DFT results

- thallium magnesium trifluoride (TlMgF$_3$) (P6$_3$/mmc): hybrid DFT (HSE06) calculated smallest direct band-gap energy E$_g$,dir 5.85 eV
- YBiAl$_2$O$_6$ (R3): hybrid DFT (HSE06) calculated smallest direct band-gap energy E$_g$,dir 4.24 eV, bandgap calculated with spin–orbit coupling (SOC) 3.69 eV
- CaY2MgAl2Hf2O12 (I-42d): hybrid DFT (HSE06) calculated smallest direct band-gap energy E$_g$,dir 6.62 eV
- Hf3SnB8O20 (P1): hybrid DFT (HSE06) calculated smallest direct band-gap energy E$_g$,dir 5.18 eV, bandgap calculated with spin–orbit coupling (SOC) 5.14 eV